First-principles data

| crystal | symmetry | functional | crystal density [g/cc] | ΔE vs. competing phases [meV/atom] |
|---|---|---|---|---|
| magnesium nickel titanium oxide (MgNiTi₂O₆) | R3, #146 | r²SCAN+U | 4.48 | -3 |